{"compound": "reaction Ru(C6H6)(chd)* → Ru(chd)* + C6H6* on Ru(0001) precovered with 7.5 H per nm²", "system": "1.59 nm² cell, chd: 1,3-cyclohexadiene", "method": "harmonic transition-state theory on rev-vdW-DF2", "remark": "this method missed its lab check on clean surfaces' barriers; the path may rise further; only an estimate, as no saddle converged; may be too fast, as any rise to the separated fragments isn't counted", "log10 of the forward rate constant in s⁻¹ (200 °C)": 2.7, "log10 of the forward rate constant in s⁻¹ (300 °C)": 4.4, "log10 of the forward rate constant in s⁻¹ (400 °C)": 5.6}
{"compound": "bare TiN(100)", "system": "reaction Mo(C6H6)2 → C12H11Mo* + H* (by C-H scission, on the surface's metal atoms) at a full inhibitor layer of aniline (bound by aniline → C6H6N* + ½ H2; 4.5 per nm²), less one molecule per cell,, 1.78 nm² cell", "method": "rev-vdW-DF2//r2SCAN+rVV10", "remark": "not checked against measurements; other bonds change too", "activation barrier (from the adsorbed state) [eV]": 1.08}
{"compound": "gaseous Ga(NMe2)2", "system": "name: bis(dimethylamido)gallium", "method": "binary-encounter-Bethe (BEB) theory on Hartree-Fock orbitals with an ωB97M-V threshold", "remark": "not checked against measurements", "total electron-impact ionization cross section at 50 eV [Å²]": 17.3, "total electron-impact ionization cross section at 70 eV [Å²]": 18.4, "total electron-impact ionization cross section at 100 eV [Å²]": 18.1, "total electron-impact ionization cross section at 200 eV [Å²]": 14.6, "total electron-impact ionization cross section at 500 eV [Å²]": 8.77, "total electron-impact ionization cross section at 1000 eV [Å²]": 5.41}
{"compound": "Si (silicon)", "system": "(v_{Si}–C_{Si}) defect complex, charge -1, spin 1/2, about Cs symmetry, nucleus: Si with 4 Si at 2.35 to 2.36 Å, 3.81 Å from the atom with the most spin, mean of 2 alike", "method": "HSE06", "remark": "the isotropic part lacks core polarization", "principal ²⁹Si hyperfine value (smallest in size) [MHz]": -26.7, "principal ²⁹Si hyperfine value (middle in size) [MHz]": -27.7, "principal ²⁹Si hyperfine value (largest in size) [MHz]": -41.3}
{"compound": "gas-phase dissociative ionization e⁻ + Co(CO)2(NO)(NCMe) → Co(CO)2(NCMe)⁺ + NO + 2 e⁻", "system": "NCMe: acetonitrile", "method": "PBE0-D3(BJ)//ωB97X-D3(BJ)", "remark": "not checked against measurements", "thermochemical threshold energy at 0 K [eV]": 7.60}
{"compound": "C2Lu2Re", "space_group": "Pnma", "system": "r2SCAN structure, axes b < a < c", "method": "HSE06 + Boltzmann transport with a constant mean free path", "remark": "not checked against measurements", "transverse orbital magnetoresistance Δρ/ρ (averaged over three axes, with field times mean free path at 100 T nm) [%]": 1.2, "transverse orbital magnetoresistance Δρ/ρ (averaged over three axes, with field times mean free path at 1000 T nm) [%]": 34, "longitudinal orbital magnetoresistance Δρ/ρ (averaged over three axes, with field times mean free path at 100 T nm) [%]": 0.52, "longitudinal orbital magnetoresistance Δρ/ρ (averaged over three axes, with field times mean free path at 1000 T nm) [%]": 15}
{"compound": "gas-phase reaction Al(allyl)Cl2 → AlCl2 + allyl", "method": "ωB97M-V//PBE0-D3(BJ)", "remark": "not checked against measurements", "bond dissociation enthalpy at 298 K [kJ/mol]": 287.1, "Gibbs energy of reaction at 298 K and 1 bar [kJ/mol]": 238, "Gibbs energy of reaction at 500 K and 1 bar [kJ/mol]": 203, "Gibbs energy of reaction at 700 K and 1 bar [kJ/mol]": 169}
{"compound": "H-covered Si(001)-2×1, with its top layer of Ge", "system": "reaction H* + H* → H2(g) (recombinative desorption) at the two atoms of one dimer (Ge-H and Ge-H), 2.36 nm² cell", "method": "r2SCAN+rVV10", "remark": "not checked against measurements", "reaction energy (to the separated products) [eV]": 1.53, "reaction energy (to the adsorbed products, before desorption) [eV]": 1.46, "desorption energy of the gaseous product [eV]": 0.06}
{"compound": "monoclinic hafnium oxide", "space_group": "P21/c", "system": "Ti_{i} center, charge +1, spin 1/2, about Ci symmetry, nucleus: Ti with 6 O at 2.02 to 2.52 Å and 2 Hf at 2.51 Å, part of the defect and with the most spin", "method": "r2SCAN on HSE06 geometries", "remark": "transition-metal guests' couplings missed their lab check; the orbital term is left out, and may be large; in a test radical the isotropic part was over 25% off the all-electron value", "axial ⁴⁷Ti hyperfine coupling b (A∥ = a + 2b) [MHz]": -7.07}
{"compound": "perovskite-type LaScO3", "system": "(001) film at +1% biaxial strain, space group P21/m, pseudocubic axes a ≤ b", "method": "LDA", "remark": "not checked against measurements", "lattice constant a [Å]": 4.033, "lattice constant b [Å]": 4.033, "lattice constant c [Å]": 3.966, "volume per formula unit [Å³]": 64.48, "mean bond angle at the anions that join octahedra [degrees]": 148.3, "largest deviation of a cell angle from 90° [degrees]": 1.2}
{"compound": "non-crystalline In–Ga–Zn oxide with [In]:[Ga]:[Zn] = 10:1:1", "system": "O atom (bonded to 2 In and 1 Ga at 1.92 to 2.13 Å), defect-free, quenched sample 2", "method": "r2SCAN with semicore states", "remark": "such values missed their lab check; a learned potential made the glass", "quadrupole coupling C_Q of ¹⁷O [MHz]": 4.90}
{"compound": "V_O near the interface of SiO2 on Si0.75Ge0.25(110), Si0.75Ge0.25 lattice-matched in plane to Si", "system": "5.5 Å into the amorphous SiO2 from interface 2, at a site bonded to 2 Si", "method": "HISS", "remark": "one site in one model; not converged with the cell's size; the same calculation in HSE06 missed its lab check", "effective correlation energy U (charge +1) [eV]": -1.01}
{"compound": "La-substituted wurtzite Al0.67Sc0.33N (2.08% cation-site substitution)", "system": "stress-free, one quasi-random Al31Sc16LaN48 cell", "method": "PBEsol", "longitudinal sound speed along c at open circuit [km/s]": 8.34}
{"compound": "a-Si3N4 surface bearing 4.3 NH2 groups and 4.3 NH groups per nm²", "system": "reaction N-H* + MoCl5 → N-MoCl4* + HCl at a full inhibitor layer of 2,2,6,6-tetramethyl-3,5-heptanedione (enol) (bound by Hthd + NH2* → C11H19O2* + NH3; 1.7 per nm²), 1.16 nm² cell, gas at 10 Pa", "method": "transition-state theory on r2SCAN+rVV10", "remark": "not checked against measurements; a higher saddle may lie on the way; from a constrained structure, not a true saddle; its edge-sharing tetrahedra may be unusually reactive; one patch of a glass that a learned potential made; the by-product is still bonded; the slab has a lower form; with estimated vibrations", "log10 of the reverse rate constant in s⁻¹ (400 °C)": 11.3}
{"compound": "the gas-phase reaction InMe2Cl + HF → InMe2F + HCl", "method": "PBE0-D3(BJ)", "remark": "not checked against measurements", "reaction enthalpy at 298 K [kJ/mol]": 52.4, "reaction entropy at 298 K and 1 bar [J/(mol K)]": 8}
{"compound": "tetragonal P42/nmc ZrO2 with Ge substituting 6.25% of the cations", "system": "clamped to the polar phase's (111) plane at +2% biaxial strain, in its own lowest orientation, one quasi-random Zr30Ge2O64 cell", "method": "r2SCAN+rVV10", "remark": "this method missed its lab check; the polar phase is strongly distorted; the tetragonal cell is distorted, and is tetragonal only on average", "energy relative to the polar Pca21 film [meV per formula unit]": -19.6}
{"compound": "InGaZnO4 with an amorphous structure", "system": "O atom (bonded to 2 In and 1 Ga; 3.03 Å from the defect) at interstitial H (charge +1; as a hydroxyl; nearest metals Ga at 2.3 Å, In at 2.6 Å, Ga at 2.6 Å, Zn at 2.7 Å and Ga at 2.9 Å)", "method": "r2SCAN", "remark": "not checked against measurements; a learned potential made the glass; without the cell's charged background, about 0.2 eV higher per unit of positive charge; with the core hole its sign may differ", "initial-state O 1s binding-energy shift (relative to its element's mean in the defect-free film) [eV]": 0.12, "initial-state O 1s binding-energy shift (relative to the same atom without the defect) [eV]": 0.11}
{"compound": "Al (aluminum)", "space_group": "Fm-3m", "system": "freestanding NW (wire axis ∥ [111], D = 1.27 nm), 55 atoms per repeat, 300 K, current along the wire", "method": "RPBE on rescaled r2SCAN geometries", "remark": "not checked against measurements", "ballistic conductance (Fermi level shifted by -0.2 eV) [G₀]": 11.2, "ballistic conductance (Fermi level shifted by -0.1 eV) [G₀]": 11.2, "ballistic conductance (Fermi level shifted by +0.1 eV) [G₀]": 12.9, "ballistic conductance (Fermi level shifted by +0.2 eV) [G₀]": 15.2}
{"compound": "single Ru adatom on Al-substituted Cu(100) (Al in 1/4 of the top layer)", "method": "PBEsol", "remark": "the same calculation in r2SCAN+rVV10 missed its lab check on metal adatoms; the added element's arrangement is assumed", "adsorption energy from the free atom (negative if bound) [eV]": -4.936}
{"compound": "Al,Ta-codoped polar orthorhombic ZrO2 (Pca2₁) with 6.25% Al and 6.25% Ta on the cation sites", "system": "stress-free, one quasi-random Zr28Al2Ta2O64 cell", "method": "r2SCAN+rVV10", "remark": "not checked against measurements", "mean optical permittivity": 5.00}
{"compound": "bilayer of H-MoSTe (S-Mo-Te from the bottom) on WSe2 in AbA BcB stacking", "system": "sites lettered from the bottom, anions in capitals, strained to a common lattice", "method": "LDA", "remark": "not checked against measurements", "calculated band gap [eV]": 0.3}
{"compound": "H-transfer step from adsorbed Ir(CH2CHCH2)2 to the Ir(211) surface, Ir(CH2CHCH2)2* → Ir(CH2CHCH2)(CH2CHCH)* + H*", "method": "harmonic transition-state theory on r2SCAN+rVV10//rev-vdW-DF2", "remark": "the same calculation in rev-vdW-DF2 missed its lab check on barriers", "log10 of the forward rate constant in s⁻¹ (200 °C)": 10.3, "log10 of the forward rate constant in s⁻¹ (300 °C)": 10.8, "log10 of the forward rate constant in s⁻¹ (400 °C)": 11.1, "log10 of the backward rate constant in s⁻¹ (300 °C, per site at unit coverages)": 5.5}
{"compound": "reaction H2* + Cl* → HCl* + H* on Si-terminated hexagonal MoSi2(10-11)", "method": "rev-vdW-DF2", "remark": "the surface itself rearranges", "H-H distance in the transition state (breaking bond) [Å]": 1.21, "H-Cl distance in the transition state (forming bond) [Å]": 1.44, "magnitude of the transition state's imaginary frequency (rigid slab) [cm-1]": 176, "net Bader charge on the adsorbate in the transition state [e]": -0.65, "zero-point correction to the forward barrier [eV]": 0.01}
{"compound": "EtOH adsorbed on α-cristobalite SiO2(101) with 4.9 Si-CH3 per nm²", "system": "coverage 0.61 per nm², intact", "method": "RPA+rSE@PBEsol//r2SCAN+rVV10", "remark": "not checked against measurements", "adsorption energy (negative if bound) [eV]": -0.41}